Computed values

Calculations on an In atom (bonded to 5 O; to 6 O without the defect; 3.71 Å from the defect) at interstitial H (charge -1; as H on metal; nearest metals Ga at 1.6 Å, In at 2.3 Å, In at 2.9 Å, In at 3.5 Å and In at 3.6 Å) in amorphous In-Ga-O with In:Ga = 2:1 with LAK on r2SCAN geometries (remark: such values missed their lab check, which had only other elements; a learned potential made the glass; usually not the lowest form at this charge; includes a lasting rearrangement of the glass) yield a ¹¹⁵In quadrupolar coupling constant C_Q of 480 MHz. Calculations on an In atom (bonded to 5 O and 1 H; to 6 O without the defect; 1.98 Å from the defect) at interstitial H (charge -1; as H on metal; nearest metals Zn at 2.0 Å, In at 2.0 Å, Zn at 2.0 Å, Zn at 2.3 Å and Zn at 3.1 Å) in amorphous In-Zn-O with In:Zn = 2:1 with LAK on r2SCAN geometries (remark: such values missed their lab check, which had only other elements; a learned potential made the glass; it may ionize in a larger cell; usually not the lowest form at this charge) yield a ¹¹⁵In quadrupolar coupling constant C_Q of -150 MHz.